First-principles data

* tungsten at a Σ3 (112)[1-10] symmetrical tilt grain boundary in face-centered cubic rhodium, substituted for Rh, areal solute concentration 5.65 atoms/nm²: LAK + Landauer transport (remark: the same calculation in r2SCAN missed its lab check on pure metals' clean boundaries; the solute hardly binds there; the solute's site lies off the boundary plane; may not be converged) solute contribution to the specific grain boundary resistance 0.232 fΩ m², area-normalized resistance 0.580 fΩ m², mean electron reflection probability 57.5 %, Landauer conductance per unit area 0.9920 ×10¹⁵ S/m²
* cubic Sc2O3, magnesium-on-scandium substitution complexed with a hydrogen interstitial (Mg_Sc–H_i), net charge 0, at the Sc lattice position having 6 O atoms 2.08 to 2.16 Å away: DFT-r2SCAN (remark: such values missed their lab check) initial-state contribution to the O 1s XPS binding-energy shift from the pristine crystal, averaged over 2 atoms 3.5 Å from the defect centre 0.06 eV, initial-state ΔBE(O 1s) vs. defect-free crystal (single atom at r = 3.9 Å from defect center) 0.03 eV